Within HSE06 on r2SCAN geometries, a single interstitial Al atom in a-AlN (+1 charge state, Fermi level at the middle of the gap, averaged over supercells using the most stable site in each) (remark: not checked against measurements; a learned potential made the glass; an electronic state is unsure) is found to have an incorporation energy relative to an isolated Al atom of -3.66 eV.
The etch step (*O)2SiF2 + HF(g) + HF(g) → (*O)SiF3 + *OH + HF(g) (HF breaking the Si-O back bond, with a second HF as the proton's relay; once the site has reacted with 1 HF) on SiO2(101) (α-cristobalite, 4.9 F/nm²) (computational cell spanning 1.63 nm² in the surface plane) was studied in HSE06-D3(BJ)//r2SCAN+rVV10 with a ωB97M-V cluster correction (remark: not checked against measurements), where its combined adsorption energy E_ads of both molecules in the pre-reaction complex (negative if favourable) equals -0.55 eV, its reaction energy from separated reactants to separated products equals -0.16 eV and its reaction energy before product desorption (relative to isolated reactants) equals -0.40 eV.
Within r2SCAN+rVV10, wurtzite GaN co-doped with Ca (16.7% of cation sites) and Hf (16.7% of cation sites) ((0001) film, ε_xx = ε_yy = 0%, single SQS cell (Ga32Ca8Hf8N48)) is found to have a unit-cell volume per cation site of 25.65 Å3, a lattice parameter ratio c/a of 1.579, an average internal parameter u of 0.3856 and a mean in-plane stress (tensile positive) of 0.0 GPa.
An O atom (bonded to 1 In, 1 Ga and 2 Zn; 3.48 Å from the defect) at interstitial H (charge -1; as a hydroxyl; nearest metals Zn at 2.5 Å, Zn at 2.5 Å, Zn at 2.5 Å, Zn at 2.6 Å and Zn at 3.1 Å) in non-crystalline In–Ga–Zn oxide with [In]:[Ga]:[Zn] = 1:1:4 was studied in HSE06 on r2SCAN geometries (remark: such values missed their lab check; a learned potential made the glass; metals trap two of the electrons, and in HSE06 such forms are almost never as stable as charge +1), where its ¹⁷O NMR quadrupolar coupling parameter C_Q equals 2.09 MHz.